DFT results

3C-SiC (space group F-43m, #216), Ta replacing C (Ta_C), charge +3, Ta relaxed off the site, like an interstitial beside a vacancy, no free-carrier scattering / r2SCAN + T-matrix and Boltzmann transport (remark: this method missed its lab check on dopants that give free carriers; the defect's scattering is probably a little low; may not be converged in the phonon mesh) / 300 K lattice thermal conductivity at a defect density of 1E17 cm-3: 497 W/(m K) / κ_lat(300 K) at a defect concentration of 1×10¹⁸ cm⁻³: 450 W/(m K) / k_L (300 K, defect conc. 1e19 cm⁻³): 300 W/(m K) / κ_ph (T = 300 K, N_def = 1 × 10²⁰ cm⁻³): 115 W/(m K)